DFT results

DFT (r2SCAN) run on Rb2AgIrCl6 in P-3m1, No. 164 (remark: without LO-TO splitting) finished: highest zone-center phonon frequency = 312 cm-1
DFT (r2SCAN) run on Mn2InAl in P4/mmm, No. 123 (remark: doubtful) finished: elastic constant C44 = 59.96 GPa, Poisson's ratio (Hill average) = 0.233, longitudinal speed of sound in a polycrystal = 4.700 km/s, transverse speed of sound in a polycrystal = 2.774 km/s, elastic Debye temperature = 362.0 K
PET-OMat-S (machine-learned potential) run on TiCu4Al3 in I4/mmm, No. 139 finished: volume = 13.6 Å³/atom
TASK run on LiBaScSb2 in I-4m2, No. 119 finished: calculated band gap = 0.98 eV
optB88-vdW run on TaNb5Si4 in P4/m, No. 83 finished: volume = 16.0 Å³/atom
DFT (PBEsol) run on CoAlSi in P21/m finished: density of states within about 0.2 eV of the Fermi level = 0.481 states/eV per atom
DFT (r2SCAN) run on Cd2Zn4S3Se3 in P3m1, No. 156 finished: lowest optical phonon at the zone centre (negative if imaginary) = 27.57 cm⁻¹
OFR2 run on RuCuZnSn in F-43m, No. 216 finished: volume = 14.7 Å³/atom
DFT (PBEsol) run on Zn2CdSe2Te in Cmc2_1, No. 36 finished: lowest optical phonon at the zone centre (negative if imaginary) = 38.73 cm⁻¹
PBEsol+DMFT run on RhTeS2 in C2/m, No. 12 finished: largest lasting moment of a d shell in the paramagnet = 0.045 μB, largest instantaneous moment of a d shell = 1.171 μB, mass enhancement of the quasiparticles = 1.010
rVV10 run on LaH2Br in R-3m, No. 166, at 3 GPa (remark: without LO-TO splitting) finished: highest zone-center phonon frequency = 1138 cm-1
revTPSS run on InB2P2Sb in P3m1, No. 156 finished: volume = 18.1 Å³/atom
DFT (LDA) run on AlCoIrNi in Pmmm, No. 47 finished: calculated band gap = 0.00 eV
r2SCAN+SOC run on Ca2RhPdGa in Imm2, No. 44 finished: calculated band gap = 0.00 eV
DFT (r2SCAN) run on Al4PAs2Sb in I-4, No. 82 finished: hole mass (harmonic mean over directions) = 0.281 m_e, shear modulus (Hill average) = 42.89 GPa, Young's modulus (Hill average) = 107.7 GPa, elastic constant C11 = 112.9 GPa, elastic constant C12 = 53.61 GPa
hybrid DFT (HSE06) run on VRuGe in P-6m2, No. 187, in the NbRuGe lattice (remark: without LO-TO splitting) finished: highest zone-center phonon frequency = 251 cm-1
hybrid DFT (HSE06) run on Hf2S in P6_3/mmc, No. 194, biaxial ε∥ = +0.75%, (0001) plane finished: calculated band gap = 0.00 eV
WC run on ReInAl2 in I4/mmm, No. 139, in the MnInAl2 lattice finished: density of states within about 0.2 eV of the Fermi level = 0.623 states/eV per atom, mean Fermi velocity = 3.398 10⁵ m/s
hybrid DFT (HSE06) run on Ga5P3Sb2 in R3m, No. 160, ε_[11-20] = +1.6%, uniaxial finished: volume = 23.9 Å³/atom
r2SCAN+rVV10 run on Ti3Mo2Si2C7 in R3m, -0.75% biaxial strain in the (0001) plane finished: calculated band gap = 0.00 eV
DFT (r2SCAN) run on VAl3 in Pm-3m, No. 221, at 12 GPa finished: lattice constant a = 3.771 Å, density = 4.085 g/cm³, mean distance to the nearest neighbour = 2.666 Å, mean distance from the V site to its 12 nearest neighbours = 2.666 Å; vs measured: VAl3 (I4/mmm) at ambient pressure: density = 3.685 g/cm³ (X-ray)
hybrid DFT (HSE06) run on MgTiN2 in Pmmn, No. 59 finished: calculated band gap = 1.90 eV
hybrid DFT (HSE06) run on TiP-type MoC, in the MoN lattice finished: density of states within about 0.2 eV of the Fermi level = 0.265 states/eV per atom
DFT (r2SCAN) run on Ba2CuSi in R3m, No. 160 finished: density of states within about 0.2 eV of the Fermi level = 0.627 states/eV per atom, mean Fermi velocity = 3.247 10⁵ m/s, Drude plasma energy (mean over directions) = 2.327 eV, Drude plasma energy (in the basal plane) = 2.617 eV, Drude plasma energy (along c) = 1.598 eV, resistivity times mean free path, ρλ (mean over directions) = 32.30 10⁻¹⁶ Ω m²